Computed values

compound, system, method, remark, log10 of the uptake rate on Ru(0001) over that on SiOCH (250 °C), log10 of the uptake rate on Ru(0001) over that on SiOCH (350 °C)
"adsorbate-free Ru(0001) against model SiOCH (methylated a-SiO2, 2.8 Si-bound CH3 and 1.4 OH per square nanometre)", "initial uptake of (2,4-dimethylpentadienyl)(ethylcyclopentadienyl)ruthenium after the inhibitor butanal (100 Pa; a layer with a one-molecule gap in each cell wherever it stays), at 10 Pa precursor", transition-state theory on r2SCAN+rVV10 (no better than guessing on published processes), "this method missed its lab check on sticking probabilities; first steps on ideal surfaces, not a film's selectivity; one patch of a glass that a learned potential made; the slab may have a lower form; this approach missed its lab check on selectivity; uptake on Ru(0001) may be too high; uptake on SiOCH may be too low", 9.1, 7.1